| Compound | Space group | Theory | Result |
|---|---|---|---|
| rhombohedral Fe₃Cr₂Ge₂ | R3m | DFT (r2SCAN) | mean Bader basin volume (Cr) 11.6 Å³; mean Bader basin volume (Fe) 11.9 Å³; mean Bader basin volume (Ge) 17.3 Å³ |
| orthorhombic NiW₃B₃ | Cmcm | DFT (r2SCAN) | mean Bader basin volume (W) 12.7 Å³; mean Bader basin volume (Ni) 9.8 Å³; mean Bader basin volume (B) 8.0 Å³ |
| TlH2PO4 | P21/c | DFT (r2SCAN) | mean Bader basin volume (Tl) 30.6 Å³; mean Bader basin volume (H) 1.1 Å³; mean Bader basin volume (P) 2.9 Å³; mean Bader basin volume (O) 16.7 Å³ |
| monoclinic AlAg₂CaF₈ | P2/m | DFT (r2SCAN) | mean Bader basin volume (Ag) 17.1 Å³; mean Bader basin volume (Ca) 12.5 Å³; mean Bader basin volume (Al) 3.1 Å³; mean Bader basin volume (F) 14.7 Å³ |